{"formula": "RhNiSb₆", "sg": "C2/m", "xc": "DFT-PBEsol", "formation energy [eV per atom]": -0.27}
{"formula": "Ni₃Np₂P₄", "sg": "P4̄m2", "xc": "DFT (r2SCAN)", "formation energy [eV per atom]": -1.03}
{"formula": "TaMnO₄", "sg": "I4₁md", "xc": "DFT (r2SCAN)", "formation energy [eV per atom]": -2.67}
{"formula": "TaRu4Zn3", "sg": "P4/mmm", "case": "no spin", "xc": "DFT (r2SCAN)", "formation energy [eV per atom]": -0.15}
{"formula": "Bi₂Pb₂Te₅", "sg": "P3̄m1", "xc": "r2SCAN+rVV10", "formation energy [eV per atom]": -0.36, "measured": "formation enthalpy = -225 kJ/mol"}
{"formula": "Rh31Sb", "sg": "Pm-3m", "xc": "DFT (r2SCAN)", "formation energy [eV per atom]": -0.01}
{"formula": "Ta₃CP", "sg": "Cmcm", "case": "without spin polarization", "xc": "DFT (r2SCAN)", "formation energy [eV per atom]": -0.75}
{"formula": "Zr₃SiO", "sg": "Cmcm", "xc": "DFT (r2SCAN)", "formation energy [eV per atom]": -1.64}
{"formula": "CrB-type ScSi", "xc": "DFT (r2SCAN)", "formation energy [eV per atom]": -0.87}
{"formula": "Mo₃W₄V₂", "sg": "I4/mmm", "xc": "DFT (r2SCAN)", "formation energy [eV per atom]": -0.08}
{"formula": "Sr₄BaO₅", "sg": "C2/m", "xc": "DFT (r2SCAN)", "formation energy [eV per atom]": -2.92}
{"formula": "BiAsSe₃", "sg": "Pnma", "xc": "rev-vdW-DF2", "formation energy [eV per atom]": -0.21}
{"formula": "Cu₃DyS₃", "sg": "R3̄", "xc": "DFT (r2SCAN)", "formation energy [eV per atom]": -1.02}
{"formula": "KZnSb", "sg": "P63/mmc", "xc": "r2SCAN+rVV10", "formation energy [eV per atom]": -0.50}
{"formula": "Td-IrNbTe₄", "xc": "r2SCAN+rVV10", "formation energy [eV per atom]": -0.47}
{"formula": "LiPd3Si2", "sg": "Imm2", "xc": "DFT (r2SCAN)", "formation energy [eV per atom]": -0.64}
{"formula": "NiCa₂Ge₂", "sg": "C2/m", "xc": "DFT (r2SCAN)", "formation energy [eV per atom]": -0.64}
{"formula": "FeCo6Al5", "sg": "Cmmm", "xc": "DFT (r2SCAN)", "formation energy [eV per atom]": -0.46}
{"formula": "Ga₃Y₆O₂", "sg": "I4/mmm", "xc": "r2SCAN+rVV10", "formation energy [eV per atom]": -1.56}
{"formula": "Ti5In2Al", "sg": "I4/mmm", "xc": "r2SCAN+rVV10", "formation energy [eV per atom]": -0.28}
{"formula": "W₈Al₇MnO₃₂", "sg": "Cm", "xc": "r2SCAN+U", "formation energy [eV per atom]": -2.60}
{"formula": "Na6Sn2Se7", "sg": "C2/c", "xc": "r2SCAN+rVV10", "formation energy [eV per atom]": -1.01}
{"formula": "Rb24La7VSb16O48", "sg": "P-3m1", "xc": "DFT (r2SCAN)", "formation energy [eV per atom]": -2.09}
{"formula": "SnPb₃", "sg": "P4̄m2", "xc": "r2SCAN+rVV10", "formation energy [eV per atom]": 0.21}
{"formula": "NbSmNaRbO₅", "sg": "P4/nmm", "xc": "DFT (r2SCAN)", "formation energy [eV per atom]": -2.92}
{"formula": "Al₅Hf₂Ge", "sg": "P4/mmm", "xc": "DFT (r2SCAN)", "formation energy [eV per atom]": -0.42}
{"formula": "AlFeY", "sg": "Imma", "xc": "DFT (r2SCAN)", "formation energy [eV per atom]": -0.27}
{"formula": "BaPb₂H₂(CO₃)₂", "sg": "R3̄m", "xc": "r2SCAN+rVV10", "formation energy [eV per atom]": -1.47}
{"formula": "Pt₂BaSb₂", "sg": "C2/m", "xc": "DFT (r2SCAN)", "formation energy [eV per atom]": -0.90}
{"formula": "Cd₂Li₂O₃", "sg": "C2/m", "xc": "DFT (r2SCAN)", "formation energy [eV per atom]": -1.52}
{"formula": "Bi₂InAuAg₂", "sg": "Cmcm", "xc": "r2SCAN+rVV10", "formation energy [eV per atom]": 0.02}
{"formula": "La2Ni3IrSn4", "sg": "P4mm", "xc": "DFT (r2SCAN)", "formation energy [eV per atom]": -0.59}